IrPTe (space group Pmn21), (010) surface, 4.9 Å film by HSE (remark: doubtful: it includes the strain energy of another functional's geometry) → surface energy σ 1.42 J/m²
BaSrPBr (space group R3m), (11-20) surface, 4.5 Å film by GGA-PBEsol → surface energy σ 0.55 J/m²
MoCoGa (space group F-43m), (110) surface, 7.9 Å film by MACE-MPA-0 (machine-learned potential) → surface energy σ 1.98 J/m²
AuCu4 (space group Immm), (010) surface, 7.1 Å film by r²SCAN+D4 → surface energy σ 1.82 J/m² [observed: Cu0.8Au0.2 (alloy): mean surface energy = 1.16 J/m² (1123 K)]